We ran vdW-DF3-opt1 on Sr2Al2Si2P3N3 (P1) (remark: doubtful) and found that its hole effective mass (harmonic mean over directions) is 0.662 mₑ.

When MgLa2HfO6 (R-3, rhombohedral) is calculated with r²SCAN, the hole effective mass (harmonic mean over directions) is 1.115 mₑ.

We ran r²SCAN on SnGe3SSe3 (R3m, rhombohedral) (remark: doubtful: it relaxed to a cell whose proportions differ from the given one's by over 8%) and found that its hole effective mass (harmonic mean over directions) is 0.387 mₑ.

When AsSeI (P3m1) is calculated with HLE16, the hole effective mass (harmonic mean over directions) is 0.730 mₑ.

We ran LMBJ on Ag2SiS3 (Cmc2_1, orthorhombic) and found that its hole effective mass (harmonic mean over directions) is 0.991 mₑ.

When Ti3Pt3Pb2Si (P3m1, trigonal) is calculated with r²SCAN, the hole effective mass (harmonic mean over directions) is 0.668 mₑ.

When K5AuO2Te (P4/mmm, tetragonal) is calculated with mBJ (remark: doubtful), the hole effective mass (harmonic mean over directions) is 3.617 mₑ.

When Sr2ZnO3 (Immm, orthorhombic) is calculated with MGGAC (remark: doubtful), the hole effective mass (harmonic mean over directions) is 1.075 mₑ.

When B4PAs2Sb (R3m, rhombohedral) is calculated with HLE17, the hole effective mass (harmonic mean over directions) is 0.307 mₑ.

When Al3PO7 (R3m, rhombohedral) is calculated with r²SCAN, the hole effective mass (harmonic mean over directions) is 2.754 mₑ.

When CuAgAl2Se2Te2 (P1, triclinic) is calculated with r²SCAN, the hole effective mass (harmonic mean over directions) is 0.380 mₑ, the highest phonon frequency at q = 0 for the cell used in the calculation is 350.8 cm^-1 and the formation energy referenced to the Cc phases of CuAlSeTe and AgAlSeTe is 8.963 meV per atom.

We ran v2-sregTM on Ca2LaTaO6 (C2/m, monoclinic) and found that its hole effective mass (harmonic mean over directions) is 2.368 mₑ.

When AuAsCO (P2_1/m, monoclinic) is calculated with rVV10, the hole effective mass (harmonic mean over directions) is 0.375 mₑ, the G_Hill is 5.33 GPa, the polycrystalline Young's modulus (Hill) is 14.17 GPa and the Poisson's ratio (Voigt–Reuss–Hill average) is 0.330.

When Sn2Ge2STe3 (Pm) is calculated with r2SCAN+rVV10, the hole effective mass (harmonic mean over directions) is 0.618 mₑ and the highest phonon frequency at q = 0 for the cell used in the calculation is 260.0 cm^-1.

We ran LDA on SnSi5C6 (P3m1, trigonal) and found that its hole effective mass (harmonic mean over directions) is 0.623 mₑ.

When Li5InO4 (P2/m, monoclinic) is calculated with LDA (remark: doubtful), the hole effective mass (harmonic mean over directions) is 1.799 mₑ.